Ti4Fe (space group I4/mmm); r²SCAN; volume-specific absorption cross-section σ_abs/V of a small sphere in H₂O (400–700 nm): 11 μm²/μm³; volume-specific absorption cross-section σ_abs/V of a small sphere in H₂O (700–1350 nm): 5.4 μm²/μm³